DFT results

Compound, Case, Functional, Remark, Change in adsorption energy relative to the clean surface (positive = weaker binding) [eV]
Al(C2H5)3* on RuAl(100) (Al-terminated) with 11.2 F per nm² pre-adsorbed, periodic surface cell of 1.07 square nanometres, optB88-vdW//rev-vdW-DF2, "the same calculation in rev-vdW-DF2 missed its lab check on clean surfaces; the layer rearranges into a higher form than its reference, and a lower one may exist; it may split as it lands; it binds differently on the clean surface", 0.04